a regular As-As bond near the interface of Al2O3 on As-terminated In0.5Ga0.5As(001) (1.2 Å into the In0.5Ga0.5As from interface 1, the upper As-terminated (001) face of In0.5Ga0.5As against Al2O3, total charge 0, reaction: among the atoms of As-As + HCl, a step that breaks As-As and As-H and forms As-As and As-H) was studied in r2SCAN+rVV10 (remark: one path at one site in one model; not checked against measurements), where its energy of the initial state relative to the neutral site alone and HCl in the gas equals -1.14 eV and its energy of the final state relative to the neutral site alone and HCl in the gas equals -1.91 eV.